First-principles data

Bi2 Sb4 Te9 in C2/m, monoclinic by PBE+D3(BJ) → mean interlayer distance 10.01 angstrom
ordered HfRuAs0.5P0.5 in P-6, hexagonal, lead-for-arsenic substitution (Pb_As) (next to 6 Hf and 3 Ru), 1 out of 6 by DFT (PBE) → average DOS within approximately ±0.4 eV of the Fermi level 0.493 states/eV per atom
Al1 B1 N2 in Pmn21, orthorhombic, (010) slab, 20.2-Å-thick slab by DFT (r2SCAN) (remark: doubtful: it includes the strain energy of another functional's geometry) → surface formation energy 6.1 J m⁻²
copper chromium disulfide in R3m, rhombohedral, (11-20) slab, 3.5-Å-thick slab by LDA+U (remark: doubtful: it includes the strain energy of another functional's geometry) → surface formation energy 0.8 J m⁻²
laitakarite (Bi4Se3), sulfur-for-selenium substitution (S_Se) (3-fold site), 1 out of 12 by rev-vdW-DF2 → substitution energy -0.1 eV
nickel diantimonide in Pnnm, orthorhombic, neutral antimony vacancy (V_Sb), supercell of 24 atoms, under nickel-rich conditions by SCAN (remark: doubtful: it includes the strain energy of another functional's geometry) → ΔEf 1.7 eV
oP10-iron tetraboride, (010) slab, 7.9-Å-thick slab by DFT (PBE) (remark: doubtful) → workfunction 5.8 eV
Sb1 Sc1 Se2 Te1 in R3m, rhombohedral, isolated sheet, layer number N = 1 by AM05 (remark: doubtful: it includes the strain energy of another functional's geometry) → formation enthalpy -0.9 eV atom⁻¹